Computed values

crystal, symmetry, system, theory, remark, result
unsupported (001) nanosheet comprising 6 cationic layers of orthorhombic Pca21-ZrO2, -, "polar along c, 1×2 in-plane supercell, 2 ion pairs adsorbed (OH⁻ on the positive side, H⁺ on the negative side), 1 substitutional barium on zirconium sites and 1 oxygen vacancy per 53 Å² supercell, dopants in the cation plane nearest the negative polar surface", LDA on r2SCAN+rVV10 geometries, not checked against measurements; includes a lasting rearrangement of the host, "solution energy per Ba, taking up rock-salt BaO and giving off monoclinic ZrO2 -2.153 eV per Ba"
rhombohedral LaAlO3, R-3c, Ag on Al's site, r2SCAN, the spin is unsure, "Ag site-projected magnetic moment inside the PAW augmentation sphere, defect charge 0 0.81 Bohr magnetons; Ag site-projected magnetic moment inside the PAW augmentation sphere, defect charge -1 0.50 Bohr magnetons"
cubic zirconium monocarbide, "Fm-3m, no. 225", "molybdenum diffusion via vacancies, Zr-site substitutional–vacancy pair, vacancy also on the Zr site", RPBE on r2SCAN geometries, the same calculation in r2SCAN missed its lab check; a lower path may be missing, diffusion activation energy at constant vacancy concentration 4.56 eV
clean Cu(100), -, "C atom (in CO; bonded to O, and to 4 Cu of the surface) of reacted Mo(CO)6 (split into C5MoO5 (on Cu) and CO (on Cu)), 0.99 nm⁻² coverage", r2SCAN ΔSCF on r2SCAN+rVV10 geometries, not checked against measurements; other products may be lower, "C 1s core-level shift (work function of the adsorbate-free surface added) with respect to C bound to O and Mo in gaseous molybdenum hexacarbonyl -3.42 eV; initial-state part of the C 1s shift (relative to C bonded to O and Mo in gaseous hexacarbonylmolybdenum, after adding the adsorbate-free surface's work function) -0.12 eV; final-state (screening) part of the C 1s shift (relative to C bonded to O and Mo in gaseous hexacarbonylmolybdenum, after adding the adsorbate-free surface's work function) -3.30 eV"
monoclinic hafnium dioxide, -, "lithium–nitrogen defect pair (Li_i–N_O), charge +1, spin 1/2, on the O site with 3 Hf at a mean 2.08 Å, about C1 symmetry, nucleus: N with 1 Li at 2.11 Å and 3 Hf at 2.14 to 2.22 Å, part of the defect and with the most spin", r2SCAN on HSE06 geometries, this charge is never the stable one, quadrupolar coupling constant CQ for nitrogen-14 6.21 MHz; N↑ − N↓ in the atom's Voronoi cell 0.825 electrons
gaseous RuMeCl2, -, name: dichloro(methyl)ruthenium, binary-encounter-Bethe (BEB) theory on G0W0 levels//ωB97X-D3(BJ), not checked against measurements, maximum total electron ionization cross section σ_max 15.9 Å²; E(σ_max) for electron-impact ionization 71 eV
Pt, Fm-3m, "free-standing 0.68 nm thick (111) film, 3 atomic layers, with 7.5 H atoms/nm² adsorbed in an ordered layer on the top face, 300 K, current along [10-1]", RPBE on rescaled PBEsol geometries, not checked against measurements, width-normalized ballistic conductance at ΔEF = -0.2 eV 12.7 G₀/nm; width-normalized ballistic conductance at ΔEF = -0.1 eV 12.8 G₀/nm; width-normalized ballistic conductance at ΔEF = +0.1 eV 12.4 G₀/nm; width-normalized ballistic conductance at ΔEF = +0.2 eV 10.8 G₀/nm
amorphous Ga-Zn-O with Ga:Zn = 1:5, -, "Ga atom (bonded to 5 O; to 4 O without the defect; 3.44 Å from the defect) at an O vacancy holding two H (charge 0; as two H on metals; the missing O was bonded to 2 Ga and 1 Zn; nearest metals Ga at 1.8 Å, Zn at 2.0 Å, Ga at 2.8 Å, Zn at 3.2 Å and Zn at 3.3 Å)", LAK on r2SCAN geometries, "such values missed their lab check; a learned potential made the glass; includes a lasting rearrangement of the glass; the sign means little, as η is near 1", ⁷¹Ga C_Q 7.3 MHz
Cl_O defect in a-Ga-Zn-O (Ga/Zn = 1/2), -, "per-site values, averaged", DD-PBE0 + transition-state theory with r2SCAN prefactors, a learned potential made the glass; not checked against measurements; a lower hop is often missed; one hop doesn't show how mobile it is, "log10 of the Cl jump frequency per second via the lowest-barrier path, q = +1, at 100 °C -12.3; log10 of the Cl jump frequency per second via the lowest-barrier path, q = +1, at 250 °C -4.9; log10 of the Cl jump frequency per second via the lowest-barrier path, q = +1, at 400 °C -0.8"
"α-quartz SiO2(10-10) with 7.6 vicinal silanols per nm², after replacing 7.6 OH per nm² by Cl", -, "reaction OH(surface) + 1/2 Cl2(g) → Cl(surface) + 1/2 O2(g) + 1/2 H2(g), 1.31 nm^2 surface supercell", r2SCAN+rVV10, not checked against measurements, average reaction energy from zero to this coverage 1.94 eV
polar Pca2₁ phase of ZrO2 with 6.25 cat.% La and compensating vacancies on 1.56% of O sites, -, "(111) film, -2% biaxial strain, Zr30La2O63 SQS cell, homogeneous polarization switching via Pbcm with O crossing the cation planes", LDA, not checked against measurements, "polarization reversal barrier 113.6 meV per formula unit; relative energy of the reversed state (initial state = 0, dopants not redistributed) 9.4 meV per formula unit; Psp (half the switching charge along c) 65.4 μC cm⁻²"
superlattice built from repeated rutile TiO2/SnO2 (100) bilayers, -, "7 cation layers alternating with 1, unstressed P2/m phase, parent rutile axes, single-domain state at 0 K, strain held fixed", LDA, the same calculation in r2SCAN+rVV10 missed its lab check; the rutile cell can't hold a distortion that may lower it; functionals disagree on whether it's polar; undoped rutile TiO2 comes out much too soft, "εr (E ⊥ layers, between ±1 MV/cm) 67.7; induced polarization P_ind (1 MV/cm, E ⊥ layers) 5.90 μC cm⁻²; capacitive energy density with an electric field of 1 MV/cm across the layers 2.96 J/cm³"
bare (111) face of Cu2O, -, "Si atom (in SiH3; bonded to 3 H, and to 3 Cu of the surface) of reacted Si2H6 (split into SiH3 (on Cu and O) and SiH3 (on Cu)), 0.81 nm⁻² coverage", HSE06 ΔSCF on r2SCAN+rVV10 geometries, "its lab check passed, but had no case like this; another termination may be more stable; the surface is metastable, as it has a lower form; includes a rearrangement of the slab; other products may be lower", binding energy Eb of the silicon 2p3/2 level with respect to the vacuum level of the surface without adsorbates (calibrated to one measured line) 105.57 eV
single Cr atom adsorbed on Si(111) with a monolayer of Cl (one atop each top-layer Si atom), -, -, r2SCAN+rVV10, "this method missed its lab check on barriers; the adatom is metastable, as it's lower once it enters or rearranges the surface", adatom migration barrier for hopping in the most favourable direction 0.108 eV
monoclinic indium gallium zinc oxide, "P2/m, no. 10", "nitrogen–nitrogen defect pair (NO–NO), Ga and Zn ordered in rows, charge -1, spin 1/2, on the O site with 2 Ga and 2 Zn at a mean 2.03 Å and the O site with 2 Ga and 2 Zn at a mean 2.03 Å, about C1 symmetry, nucleus: In with 6 O at 2.15 to 2.22 Å, 3.23 Å from the atom with the most spin", r2SCAN on HSE06 geometries, the isotropic part lacks core polarization, indium-115 isotropic HFC constant -25.9 MHz; axial hyperfine parameter b for indium-115 (with A∥ = a + 2b) -0.35 MHz
the aqueous cleavage of the Si-O bond of Si(OH)F2-OSiH3 (a cluster model of SiO2) by H3PO4, -, "4 further explicit waters, etchant at 1 mol/L, associative path", r2SCAN-D4/SMD//B3LYP-D4, this method missed its lab check; the change with temperature is unreliable, lg(k/s⁻¹) per bond from Eyring theory at 80 °C and c(etchant) = 1 mol/L 4.7; lg(k/s⁻¹) per bond from Eyring theory at 160 °C and c(etchant) = 1 mol/L 4.4